Computed values

| compound | space group | case | functional | remark | energy of formation [eV] |
|---|---|---|---|---|---|
| Ti₃Rh₂In₃ | P6̄2m, no. 189 | neutral indium on the titanium site, 24-atom cell, from the pure elements | PBEsol | - | 1.30 |
| HfCuZn | P-6m2 | neutral Cu-on-Hf antisite, 36-atom cell, from the pure elements | MACE-MPA-0 (machine-learned potential) | - | 1.24 |
| PbCdSnS3 | P3m1 | neutral S-on-Pb antisite, 24-atom cell, from the pure elements | PET-OMat-S (machine-learned potential) | - | 1.75 |
| Sn₃S₂Se₄ | - | neutral tin on the selenium site (site 2 of 2) in a sheet, 27-atom cell, from the pure elements | LAK | doubtful: it includes the strain energy of another functional's geometry | 1.52 |
| TaW₃S₄Se₄ | Imm2, no. 44 | neutral tantalum self-interstitial, 24-atom cell, from the pure elements | rev-vdW-DF2 | doubtful: it includes the strain energy of another functional's geometry | 1.29 |
| Rh₂NiInB | P4/mmm, no. 123 | neutral indium vacancy, 30-atom cell, from the pure elements | r2SCAN+rVV10 | - | 4.14 |
| In₂SnGeTe₄ | P2/m, no. 10 | neutral germanium vacancy, 32-atom cell, from the pure elements | r2SCAN+rVV10+SOC | - | -0.23 |
| Zr2PdGe2 | P4/mbm | neutral Ge vacancy, 30-atom cell, from the pure elements | MACE-MPA-0 (machine-learned potential) | - | 1.85 |
| UNi₄Al | F4̄3m, no. 216 | neutral nickel on the aluminum site, 24-atom cell, from the pure elements | r2SCAN | - | 0.13 |
| Sc3Ti5N8 | R-3m | neutral Ti-on-Sc antisite, 32-atom cell, from the pure elements | PET-OMat-S (machine-learned potential) | - | 0.46 |
| Sc₂NiAg | P4/mmm, no. 123 | neutral scandium vacancy, 32-atom cell, from the pure elements | r2SCAN+rVV10 | - | 1.69 |
| Pt₅InBi | P4/mmm, no. 123 | neutral platinum vacancy (12-fold site), 28-atom cell, from the pure elements | r2SCAN | - | 0.53 |
| MoIr₇ | Fm3̄m, no. 225 | neutral iridium vacancy (next to 10 Ir and 2 Mo), 32-atom cell, Ir-rich | LDA | doubtful: it includes the strain energy of another functional's geometry | 2.82 |
| Hf₂SnSe₅Te | Cm, no. 8 | neutral selenium vacancy (site 4 of 5), 27-atom cell, from the pure elements | LDA | doubtful: it includes the strain energy of another functional's geometry | 1.33 |
| Ti₂TaW₂N₅ | P3m1, no. 156 | neutral tantalum vacancy, 40-atom cell, from the pure elements | HSE06 | doubtful: it includes the strain energy of another functional's geometry | 2.67 |
| WMn₂Ga | Fm3̄m, no. 225 | neutral manganese on the gallium site, 32-atom cell, from the pure elements | r2SCAN | doubtful | 0.67 |